Task: estimate the derived from G₀W₀@r2SCAN result for K₂Zn₃SiAs₄ [No. 21].
Answer: theoretical absolute difference between the G0W0 band gap and 0.8 eV 0.42 eV

Q: What does derived from G₀W₀@r2SCAN give for alpha-GeTe [R3m] (start: r²SCAN)?
A: The theoretical absolute difference between the G0W0 band gap and 0.8 eV is 0.00 eV.